- yttrium orthoscandate (YScO3) [Ibca, orthorhombic]: the study of doping limits (r2SCAN, against HSE06's band edges) upper limit of the Fermi level under n-type doping, measured down from the CBM -0.03 eV
- SnCu2Tl2Te4 [Fmm2, orthorhombic]: DFT-r2SCAN r2SCAN-calculated ε_inf 17.09